Sn8Au4PdNi [C2/m]; SG4 (remark: doubtful: it includes the strain energy of another functional's geometry); ΔE_mix vs. R-3m PdAu2Sn4 and R-3m NiAu2Sn4: 2.053 meV per atom